Calculated properties

ScGa2AlN4 (P-42m), at 4 GPa by GGA-PBEsol => softest optical mode frequency at q = 0 (negative if unstable) 181.3 1/cm, mean clamped-ion dielectric constant 5.951
ordered Hf0.5Ti0.5SiO4 (I-4m2, No. 119) by PET-OMat-S (machine-learned potential) => V/N 10.5 Å³/atom
YCo2 (Fd-3m), on the lattice of ZrCo2 by GGA-PBEsol (remark: doubtful: the average over energy may be far from the value at the Fermi level itself, and can even change the other way) => density of states N(E) averaged over approximately EF ± 0.2 eV 1.193 states/eV per atom
CoPd2Pt (Cm, No. 8) by revPBE => density of states N(E) averaged over approximately EF ± 0.2 eV 1.109 states/eV per atom, average band velocity magnitude at EF 2.912 10⁵ m/s, DOS spin polarization near EF -58.72 %, maximum local spin moment 2.116 μ_B
ordered Mg0.5Zn0.5O (C2/m, No. 12), -1.2% uniaxial strain along [100] by GGA-PBEsol (remark: doubtful) => hole effective mass mh* harmonically averaged over directions 0.931 m0
SbB7N8 (Cm, No. 8) by GFN1-xTB (tight binding) => V/N 11.0 Å³/atom
SrAl2HfO6 (I-42m, No. 121) by r2SCAN meta-GGA (remark: without LO-TO splitting) => maximum zone-center phonon frequency (no LO-TO splitting) 772 1/cm
ordered Hg0.5Zn0.5S0.5Te0.5 (P-4m2, No. 115) by r2SCAN meta-GGA (remark: doubtful: the gap is so narrow that the bands may be inverted) => hole effective mass mh* harmonically averaged over directions 0.117 m0
Nb5C2N3 (R-3m), +3% biaxial strain in the (10-10) plane by PET-OMAD-S (machine-learned potential) => strain energy Es 25.49 meV per atom, average in-plane stress (σxx + σyy)/2 (tensile > 0) 12.47 GPa
Al2TeSe (R3m) by PBE+D3(BJ) (remark: doubtful) => mean clamped-ion dielectric constant 7.741, n∞ (orientational average) 2.782
ordered Sn0.5Ge0.5O2 (Cmmm, No. 65), -2% biaxial strain in the (001) plane by GGA-PBEsol => distance from tin to the furthest atom in its first coordination sphere 2.036 angstrom, out-of-plane strain normal to (001) 1.519 %
HfSi3O8 (R3m, No. 160) by HSE06 hybrid DFT => calculated lowest direct bandgap 6.084 eV
AlGa3N4 (Cm) by PET-OMAD-S (machine-learned potential) => formation enthalpy -0.83 eV atom⁻¹
LaAlH6 (R-3m, No. 166), +1% biaxial strain in the (0001) plane by rSCAN => calculated lowest direct bandgap 3.478 eV
YAl3N4 (Pm-3m, No. 221), on the lattice of ScAl3N4 by HSE06 hybrid DFT => calculated energy band gap 2.99 eV
Lu3AlN (Pm-3m) by GGA-PBEsol => formation enthalpy -1.06 eV atom⁻¹
Sn2GeSi3N8 (Pm) by GGA-PBEsol => lattice parameter a 8.031 angstrom, cell parameter along the b axis 3.087 angstrom, cell parameter along the c axis 8.106 angstrom, density ρ 4.762 g/cm³, average nearest-neighbor distance 1.790 angstrom, cell angle beta (conventional cell) 118.5 °
PtReSe4 (P3m1), at 1.5 GPa by rev-vdW-DF2 => V/N 20.9 Å³/atom
ordered Ga0.5Al0.5P0.25Sb0.75 (Pm, No. 6), +1.5% biaxial strain in the (001) plane by GGA-PBEsol => distance from gallium to the furthest atom in its first coordination sphere 2.702 angstrom, out-of-plane strain normal to (001) -0.979 %
Sr2TiSnO6 (I4/m, No. 87) by GGA-PBE => softest optical mode frequency at q = 0 (negative if unstable) -41.50 1/cm, mean clamped-ion dielectric constant 5.000, n∞ (orientational average) 2.236, birefringence (ne − no) 0.017
ordered InP0.5Sb0.5 (Cm, No. 8), -1% biaxial strain in the (001) plane by DFT-LDA => density of states N(E) averaged over approximately EF ± 0.2 eV 0.403 states/eV per atom, strain energy Es 1.543 meV per atom, average in-plane stress (σxx + σyy)/2 (tensile > 0) -1.080 GPa
Mg6S3Se2Te (P3m1, No. 156) by HSE03 => calculated energy band gap 2.01 eV
RbZnFeF6 (Imma, No. 74) by PBE+U => V/N 16.2 Å³/atom
SnBi2Se4 (Fmmm, No. 69) by DFT-LDA => density of states N(E) averaged over approximately EF ± 0.4 eV 0.310 states/eV per atom
MgGeN2 (R3m) by BLYP => bulk modulus B 108 GPa
ordered AgIn0.5Al1.5 (Fmm2, No. 42) by GGA-PBEsol => V/N 18.3 Å³/atom
In2GaAlS6 (P-6m2) by MACE-MPA-0+D3(BJ) (machine-learned potential) => V/N 20.6 Å³/atom
Mg2CdZnO4 (Pm), -1% biaxial strain in the (001) plane by GGA-PBE => calculated energy band gap 1.22 eV
BaSr2Ta3O9 (P4/mmm, No. 123) by SCAN (remark: doubtful) => density of states N(E) averaged over approximately EF ± 0.4 eV 0.233 states/eV per atom
ordered W0.875Mo0.125 (C2/m, No. 12), -1.6% uniaxial strain along [010] by EAM (force field) => V/N 15.8 Å³/atom
YInGaP3 (C2/m, No. 12) by PET-OMat-S (machine-learned potential) => softest optical mode frequency at q = 0 (negative if unstable) -163.2 1/cm
LaScAl2O6 (Imm2, No. 44) by r2SCAN meta-GGA (remark: doubtful: it includes the strain energy of another functional's geometry) => formation enthalpy -3.56 eV atom⁻¹